{"formula": "OH/NH-terminated β-Si3N4(0001) (6.0 OH nm⁻², 6.0 NH nm⁻²)", "case": "band of the bend of OH bonded to Si (one mode per cell) at the reacting site after the step O-H* + SiMe3(NMe2) → O-SiMe3* + HNMe2, 1.5 nm² per periodic cell", "xc": "PBEsol", "remark": "not checked against measurements; the product may have lower forms; rough, from few k-points", "IIR per cell (in-plane, x + y) [km/mol]": 36}
{"formula": "amorphous SiO2 with 4.1 OH per nm²", "case": "band of the Si-O stretch of O bonded to Hf and Si (one mode per cell) at the reacting site after the step O-H* + O-Hf(OMe)3* → (O)2Hf(OMe)2* + MeOH (earlier: Hf(OMe)4 monomer binds at O-H and loses OMe as MeOH), 1.5 nm² cell", "xc": "PBEsol", "remark": "not checked against measurements; one small patch, and a learned potential made the glass; the product may have lower forms; rough, from few k-points", "IIR per cell (in-plane, x + y) [km/mol]": 1500}
{"formula": "clean Si(111)-2×2 with adatoms", "case": "band of the Si-Ge stretch of GeH3 bonded to Si (mixed with the motion of the slab's own bonds; 2 modes per cell) at the reacting site after the step Ge2H6(g) → GeH3* + GeH3* (at an adatom and the nearest rest atom (bare Si and bare Si)), 1.5 nm² cell", "xc": "PBEsol", "remark": "not checked against measurements; the product may have lower forms; less sure, as it couples to atoms that were held; rough, from few k-points", "IIR per cell (in-plane, x + y) [km/mol]": 0.9}